Simulation summary

We ran ωB97M-V//ωB97X-D3(BJ) on the gas-phase dissociation SnCl3(hfac) → SnCl2(hfac) + Cl (hfac: hexafluoroacetylacetonato) (remark: not checked against measurements) and found that its bond strength (BDE, 0 K) is 3.42 eV.
We ran CCSD(T)//ωB97X-D3(BJ) on the gas-phase dissociation MoMe6 → MoMe5 + CH3 (remark: not checked against measurements) and found that its bond strength (BDE, 0 K) is 1.09 eV.
We ran B2GP-PLYP-D3(BJ)//ωB97X-D3(BJ) on the gas-phase dissociation ZrCl3(hfac) → ZrCl2(hfac) + Cl (hfac: hexafluoroacetylacetonato) (remark: not checked against measurements) and found that its bond strength (BDE, 0 K) is 3.76 eV.
When the gas-phase dissociation ScCl2(NEt2) → ScCl(NEt2) + Cl is calculated with r2SCAN-D4//ωB97X-D3(BJ) (remark: not checked against measurements), the bond strength (BDE, 0 K) is 5.30 eV.
We ran CCSD(T)//ωB97X-D3(BJ) on the gas-phase dissociation La(SiMe3)Cl2 → La(SiMe3)Cl + Cl (remark: not checked against measurements) and found that its bond strength (BDE, 0 K) is 5.49 eV.
When the gas-phase dissociation ZrCl3(dmae) → ZrCl3 + dmae (dmae: 2-dimethylaminoethoxo) is calculated with r2SCAN-D4//ωB97X-D3(BJ) (remark: not checked against measurements), the bond strength (BDE, 0 K) is 5.21 eV.
When the gas-phase dissociation PtCl2(cod) → PtCl(cod) + Cl (cod: 1,5-cyclooctadiene) is calculated with PBE0-D3(BJ)//ωB97X-D3(BJ) (remark: not checked against measurements), the bond strength (BDE, 0 K) is 3.67 eV.
We ran PBE0-D3(BJ)//ωB97X-D3(BJ) on the gas-phase dissociation MoO2H(iPr-amd) → MoO2(iPr-amd) + H (iPr-amd: N,N'-diisopropylacetamidinato) (remark: not checked against measurements) and found that its bond strength (BDE, 0 K) is 2.32 eV.
We ran ωB97M-V//ωB97X-D3(BJ) on the gas-phase dissociation PdMe2(PMe3) → PdMe(PMe3) + CH3 (remark: not checked against measurements) and found that its bond strength (BDE, 0 K) is 1.90 eV.
When the gas-phase dissociation NbF4(OiPr) → NbF4 + OiPr is calculated with PBE0-D3(BJ)//ωB97X-D3(BJ) (remark: not checked against measurements), the bond strength (BDE, 0 K) is 3.90 eV.
We ran CCSD(T)//ωB97X-D3(BJ) on cleavage of the Al(NiPr2)–H bond in gas-phase AlH(NiPr2) (remark: not checked against measurements) and found that its bond strength (BDE, 0 K) is 1.75 eV.
We ran PBE0-D3(BJ)//ωB97X-D3(BJ) on the gas-phase dissociation S(NEt2)2 → S(NEt2) + NEt2 (remark: not checked against measurements) and found that its bond strength (BDE, 0 K) is 1.86 eV.
When the gas-phase dissociation As(iPr)3 → As(iPr)2 + iPr is calculated with B2GP-PLYP-D3(BJ)//ωB97X-D3(BJ) (remark: not checked against measurements), the bond strength (BDE, 0 K) is 2.40 eV.
We ran CCSD(T)//ωB97X-D3(BJ) on the gas-phase dissociation HfCl3(OAc) → HfCl2(OAc) + Cl (remark: not checked against measurements) and found that its bond strength (BDE, 0 K) is 5.21 eV.
When the gas-phase dissociation Ti(GeH3)(NMe2)3 → Ti(GeH3)(NMe2)2 + NMe2 is calculated with ωB97M-V//ωB97X-D3(BJ) (remark: not checked against measurements), the bond strength (BDE, 0 K) is 3.45 eV.
We ran r2SCAN-D4//ωB97X-D3(BJ) on the gas-phase dissociation Pt(CO)3(CNMe) → Pt(CO)3 + CNMe (CNMe: methyl isocyanide) (remark: not checked against measurements) and found that its bond strength (BDE, 0 K) is 1.01 eV.